Computed values

r²SCAN with a full core hole predicts that an O atom (of a hydroxyl; neighbours Zn at 2.01 Å (which has 4 O), Ga at 2.15 Å (5 O), In at 2.30 Å (5 O); H at 0.993 Å; 0.99 Å from the defect) at interstitial H (charge +1; as a hydroxyl; nearest metals Zn at 2.5 Å, Ga at 2.6 Å, Zn at 2.6 Å, In at 2.6 Å and In at 2.8 Å) in low-density a-InGaZnO₄ (ρ = 4.75 g/cm³) (1 eV broadening, energies calibrated against the measured ZnO peak) (remark: not checked against measurements; a learned potential made the glass) has a peak cross-section of the O K-edge absorption (1st of 2 peaks) of 1.15 Mb and a peak cross-section of the O K-edge absorption (2nd of 2 peaks) of 1.49 Mb.
r²SCAN+rVV10 gives a gain peak (mostly the umbrella of CH3 bonded to C) in the infrared difference spectrum (after less before, reacting groups only, field normal to the surface, 20 cm-1 line width) of the step Ru(dmbd)(CO)3 → Ru(dmbd)(CO)2* + CO* (dmbd = 2,3-dimethylbutadiene) on Al(111) (clean) (A_cell = 1.1 nm²) (remark: not checked against measurements; the product may have lower forms) an infrared intensity gained (per cell, as that of one line of the same height) of 1.8 km/mol.